Simulation summary

compound	symmetry	case	functional	result
Sr2CN2Cl2	P-3m1	-	PET-MAD-S 1.6 (machine-learned potential)	shear modulus (Hill average) 9.98 GPa; Young's modulus (Hill average) 26.06 GPa; elastic constant C11 57.06 GPa; elastic constant C12 19.70 GPa; elastic constant C13 15.84 GPa; elastic constant C33 18.83 GPa
Ta4CrFe3	I4/mmm	I4/mmm order with 42% unlike pairs	MACE-MPA-0 (machine-learned potential)	formation energy -0.16 eV per atom
Sc₂IrCo	P4/mmm, tetragonal	P4/mmm-type order, 67% pairs of dissimilar atoms	optPBE-vdW	density of states within about 0.4 eV of the Fermi level 0.412 states/eV per atom; spin polarisation near the Fermi level 16.97 %; largest spin moment on one atom 0.457 μB
ordered Cd₀.₆Mg₀.₄Te	R3m, rhombohedral	(0001) biaxial strain, ε = +0.8%	GGA-PBEsol	volume 34.2 Å³ per atom
Nb4N3	R-3m	-	r²SCAN	formation energy -1.05 eV per atom
In₂B₂As₃Sb	Fmm2, orthorhombic	-	HSE	density of states within about 0.2 eV of the Fermi level 0.010 states/eV per atom
TaSe₂	Fmm2, orthorhombic	(010) biaxial strain, ε = -1%	r2SCAN+D3(BJ)	longest distance from Se to its first shell of neighbours 2.584 Å; strain normal to the (010) plane 0.248 %
SnPdTe₃Se	P3m1, trigonal	(0001) biaxial strain, ε = +1.5%	r²SCAN	strain normal to the (0001) plane -2.391 %